The (100) face of Be2P2Sr (I4/mmm, no. 139) (9.1-Å-thick slab) was studied in LAK, where its E_vac − E_CBM equals 3.75 eV.
Within r²SCAN+SOC, the (110) surface of SiGe (Fmmm) (12.7 Å film, hydrogen-capped) is found to have an E_vac − E_CBM of 3.68 eV.
A sheet of Ge2O3 was studied in HSEsol, where its E_vac − E_CBM equals 1.67 eV.
The (010) face of CrLaS3 (Pnma, no. 62) (5.7-Å-thick slab) was studied in HSEsol, where its E_vac − E_CBM equals 4.64 eV.
Within DFT (r2SCAN), the (10-10) surface of K2UF6 (P-62m) (11.3 Å film) is found to have an E_vac − E_CBM of 2.87 eV.
The (100) face of ordered Cd0.2Hg0.8S0.2Se0.8 (Imm2, no. 44) (8.6-Å-thick slab) was studied in DFT (r2SCAN), where its E_vac − E_CBM equals 4.71 eV.
Within MS0, the (110) surface of In2SnS (I-42d) (8.8 Å film) is found to have an E_vac − E_CBM of 3.83 eV.
Within HISS, a (10-10) film of MgSc2SnO6 (about 9 Å thick (on the ordered crystal's own axes), with Ga for the outermost Sc) is found to have an E_vac − E_CBM of 4.47 eV.
Within DFT-PBEsol, a sheet of In2SSe2 is found to have an E_vac − E_CBM of 4.54 eV.
Within TPSS, a neutral selenium-on-sulfur antisite defect (next to 2 Hf and 1 Ti) in a sheet of Hf2S4Se2Ti (simulation box of 27 atoms) is found to have an E_vac − E_CBM of 5.44 eV.
The (010) surface of SrMg2CrN4 (Pmn21) (11.2 Å film) was studied in HISS, where its E_vac − E_CBM equals 1.98 eV.
The (110) surface of HfMoO4 (I41/amd) (7.0 Å film) was studied in r²SCAN+D3(BJ)-ATM, where its E_vac − E_CBM equals 2.71 eV.
Within DFT-PBEsol, the (010) face of Al2NP (Cm, no. 8) (6.9-Å-thick slab) is found to have an E_vac − E_CBM of 3.82 eV.
Within hybrid DFT (HSE06), the (001) face of GaMoO3 (C2/c, no. 15) (7.8-Å-thick slab) (remark: not the ground state; doubtful) is found to have an E_vac − E_CBM of 3.18 eV.
The (100) face of ordered PbSe0.4Te0.6 (I4/mmm, no. 139) (8.9-Å-thick slab) was studied in DFT (r2SCAN), where its E_vac − E_CBM equals 3.78 eV.
The (11-20) face of MgO3Zn2 (P-3m1, no. 164) (9.0-Å-thick slab) was studied in OFR2, where its E_vac − E_CBM equals 4.14 eV.